First-principles data

| formula | case | functional | remark | mean Bader charge ⟨q_Ge⟩ of its bonding partners before the recoil [e] |
|---|---|---|---|---|
| HF-modified H:Si$_{0.5}$Ge$_{0.5}$(100)-(2×1) (2.4 added HF/nm², originally one H per dimer atom) | recoil ejection of H from the surface, kick along the outward normal to the H atom, which has 1 H-Ge bond to the surface and lies 1.66 Å below the highest atom, 1.22 nm² cell at 0 K | r2SCAN meta-GGA | Bader's method divides the host's own bonds unreliably | 0.09 |